U2CuSb4 (space group P-4m2) | DFT-r2SCAN | closest Cu–Sb contact distance: 2.58 angstrom | Sb–Sb nearest-neighbor distance: 3.08 angstrom | closest U–Cu contact distance: 3.14 angstrom
orthorhombic PtPTe (space group Pbcn, orthorhombic) | DFT-HSE06 | calculated energy gap: 1.78 eV
triclinic C20H12Cl4N2O2 (space group P-1, triclinic) | r2SCAN+SOC | valence-band spin-splitting energy: 0.00 meV | VB spin-splitting coefficient α: 0.00 eV Å | conduction band spin-splitting energy: 0.00 meV | k-linear conduction-band spin-splitting coefficient: 0.00 eV Å
Na2PbTeO6 (space group Pnn2) | r2SCAN+SOC | r2SCAN+SOC band gap: 1.65 eV
trigonal Rb3SmV2O8 (space group P-3m1, trigonal) | DFT-HSE06 (remark: 4f levels left out) | calculated direct gap E_g^dir: 5.08 eV
orthorhombic TiNi2Au (space group Pmmn, orthorhombic) | DFT-r2SCAN | absorptive part of the interband relative permittivity at 0.5 eV: 40 | absorptive part of the interband relative permittivity at 0.75 eV: 36 | absorptive part of the interband relative permittivity at 1 eV: 33 | absorptive part of the interband relative permittivity at 1.25 eV: 34 | absorptive part of the interband relative permittivity at 1.5 eV: 31 | absorptive part of the interband relative permittivity at 2 eV: 30
Cu2AuZn2 (space group C2/m) | DFT-r2SCAN | elastic constant C44: 74.4 GPa | elastic constant C55: 40.2 GPa | elastic constant C66: 73.2 GPa | elastic constant C15: 18.7 GPa | elastic constant C25: -9.5 GPa | elastic constant C35: -4.4 GPa
monoclinic KCuFe(PO4)2 (space group P21/c, monoclinic) | r2SCAN+U shifted to the HSE06 gap | zero-frequency electronic refractive index: 1.73 | high-frequency relative permittivity: 2.98 | n(589 nm): 1.76 | optical birefringence (λ → ∞): 0.090 | birefringence (λ = 589 nm): 0.104 | V_d: 28
monoclinic C7H5O2I (space group P21, monoclinic) | r2SCAN+rVV10 | DOS effective mass m_d* of the conduction band: 7.2 m_0 | effective density of states in the conduction band at 300 K: 4.9e+20 cm⁻³ | energy separation to the next conduction band: 0.00 eV | hole effective mass m_h*: 2.8 m_0 | density of states effective mass of holes: 5.3 m_0 | N_v at 300 K: 3.1e+20 cm⁻³
monoclinic K2PaTe3 (space group C2/m, monoclinic) | r2SCAN+rVV10 | closest Pa–Te contact distance: 3.11 angstrom | closest K–Te contact distance: 3.36 angstrom
MgPd2ZnGa (space group P21/m) | DFT-r2SCAN | plasma energy: 5.90 eV | √⟨v_F²⟩: 8.92 ×10⁵ m/s | figure of merit ρ_0λ: 13.2 ×10⁻¹⁶ Ω m² | lowest free-carrier plasma energy: 4.98 eV | maximum Drude plasma frequency: 6.46 eV | ρλ along the most favorable axis: 11.2 ×10⁻¹⁶ Ω m²
orthorhombic RbNbTeO6 (space group Imma, orthorhombic) | DFT-r2SCAN | closest Te–O contact distance: 1.90 angstrom | closest Nb–O contact distance: 1.95 angstrom | closest Rb–O contact distance: 3.17 angstrom
rhombohedral AgPd6Se8 (space group R-3, rhombohedral) | DFT-r2SCAN | principal EFG component V_zz at the Ag site: -7.03 ×10²¹ V/m² | silver electric field gradient (EFG) asymmetry parameter: 0.00
orthorhombic In2VO5 (space group Pna21, orthorhombic) | r2SCAN+U | average vanadium spin moment with its induced spin polarisation included: 1 μ_B
trigonal Sc2Pd3Ga (space group P-3m1, trigonal) | DFT-r2SCAN | ⟨V_Bader⟩(Sc): 10.3 Å3 | ⟨V_Bader⟩(Pd): 21.3 Å3 | ⟨V_Bader⟩(Ga): 15.1 Å3
orthorhombic Sr5TaN4F2 (space group Amm2, orthorhombic) | DFT-r2SCAN | band gap pressure coefficient: 17.8 meV/GPa | calculated derivative of the band gap with respect to ln V: -1.19 eV | calculated slope of the minimum direct gap vs. ln(V/V_0): 0.87 eV | d ln μ/d ln V of the magnetic moment μ: -0.04 | bulk modulus B: 66.9 GPa
Sr2MnPt3Sn4 (space group P-4m2) | DFT-r2SCAN | modulus of the Mn atomic spin moment with SO coupling: 4.02 μ_B | total m_s (with SOC): 3.81 μB per formula unit
orthorhombic PdZnAl3 (space group Cmce, orthorhombic) | DFT-r2SCAN | lightness (L*): 88 | a*: 1 | color parameter b*: -1 | CIELAB chroma C*: 1
cubic Laves phase HoAl2 | DFT-r2SCAN | ratio of absorption cross-section to particle volume for a small sphere suspended in water at wavelengths of 400 to 700 nm: 12 μm²/μm³ | ratio of absorption cross-section to particle volume for a small sphere suspended in water at wavelengths of 700 to 1350 nm: 4.0 μm²/μm³
cubic La5Fe3Al2 (space group I213, cubic) | DFT-r2SCAN | Bader partial charge averaged over La sites: 0.91 e | Bader partial charge averaged over Fe sites: -1.55 e | Bader partial charge averaged over Al sites: 0.05 e
TiPdPt4 (space group Cmmm) | DFT-r2SCAN | titanium 3d occupation number per atom: 2.7 | E_F-referenced center of mass of the occupied Ti 3d partial DOS: -3.03 eV | palladium 4d occupation number per atom: 9.2 | E_F-referenced center of mass of the occupied Pd 4d partial DOS: -3.55 eV | platinum 5d occupation number per atom: 9.0 | E_F-referenced center of mass of the occupied Pt 5d partial DOS: -3.49 eV
orthorhombic SrCaCrF7 (space group Pnma, orthorhombic) | r2SCAN+U | closest Cr–F contact distance: 1.88 angstrom | closest Ca–F contact distance: 2.26 angstrom | closest Sr–F contact distance: 2.43 angstrom
monoclinic BaZrV2O8 (space group C2/m, monoclinic) | DFT-r2SCAN | Bader partial charge averaged over Ba sites: 1.71 e | Bader partial charge averaged over Zr sites: 2.75 e | Bader partial charge averaged over V sites: 2.27 e | Bader partial charge averaged over O sites: -1.12 e
triclinic C13H11Br2NO3S2 (space group P-1, triclinic) | r2SCAN+rVV10 | nitrogen 2p occupation number per atom: 3.6 | centre of gravity of the occupied N 2p states with respect to the top of the valence band: -6.86 eV | sulfur 3p occupation number per atom: 4.0 | centre of gravity of the occupied S 3p states with respect to the top of the valence band: -2.66 eV | bromine 4p occupation number per atom: 5.0 | centre of gravity of the occupied Br 4p states with respect to the top of the valence band: -2.71 eV